DFT results

At the Boltzmann equation in r²SCAN+rVV10 level, CdZnSb4 (P41) (temperature: 300) shows an average κ_L at 300 K (BTE, r2SCAN) of 3.79 W/(m·K), a worst-direction phonon thermal conductivity k_ph at 300 K (Boltzmann transport, r2SCAN) of 3.11 W/(m·K), an anisotropy factor κ_lat(max)/κ_lat(min) at T = 300 K from the BTE with the r2SCAN meta-GGA of 1.32, a ⟨Γ/ω⟩ (phonon BTE, r2SCAN, 300 K) of 1.45 % and a wave-like tunneling fraction of the lattice thermal conductivity at 300 K from the Boltzmann transport equation with r2SCAN of 2.29 %.
According to r2SCAN, the (110) surface of TaIrAl (Cmcm) has a vacuum work function of 4.49 eV.